Calculated properties

With r²SCAN+rVV10, we obtain for the band of the O-H stretch of weakly hydrogen-bonded OH bonded to Si (the higher in wavenumber of 2 such; 2 modes per cell) at the reacting site before the step O-H* + Hf(NEt2)4 → O-Hf(NEt2)3* + HNEt2 on SiO₂(101) (α-cristobalite, 4.9 single silanols/nm²) (in-plane cell area of 1.6 nm²) a mean length of the bonds involved in the stretch of 0.964 Å, a bond-projected interatomic force constant in Cartesian coordinates of 48.9 eV/Å² and a d(H···O) of 2.55 Å.